Computed values

## Na2CdSnSe3S (#1)
r2SCAN+D3(BJ) results
remark: doubtful: it includes the strain energy of another functional's geometry
energy of mixing from Na2CdSnS4 and Na2CdSnSe4 in the I-4 structure: 0.528 meV/atom